First-principles data

| Formula | Space group | Functional | Result |
|---|---|---|---|
| LiIrAl2 | No. 225 | r²SCAN | resistivity at 300 K of a square wire 8 nm wide in r2SCAN 21.6 μΩ cm |
| Ti2TaB4 | No. 44 | r²SCAN | resistivity at 300 K of a square wire 8 nm wide in r2SCAN 15.3 μΩ cm |
| Sc2NS | No. 194 | r²SCAN | resistivity at 300 K of a square wire 8 nm wide in r2SCAN 27.9 μΩ cm; product of density and phonon-limited resistivity at 300 K 107.2 μΩ cm g/cm³ |
| Li4Pd3Ag | No. 187 | r²SCAN | resistivity at 300 K of a square wire 8 nm wide in r2SCAN 9.1 μΩ cm |